HSE06+MBD-FI (on r²SCAN+D4's structures) predicts that hexagonal mercury monoxide (scheme: MBD-FI, parts: chains) has a HSE06+MBD-FI chain binding energy of 188 meV/Å.